Calculated properties

## Zr3Pt4Sb4 [I-42m]
DFT (r2SCAN) results
energy offset between the first and second valence bands: 0.05 eV